Simulation summary

We ran r2SCAN meta-GGA on face-centered cubic protactinium (non-spin-polarized) and found that its shear modulus is 33.9 GPa and its Young's modulus is 91.3 GPa.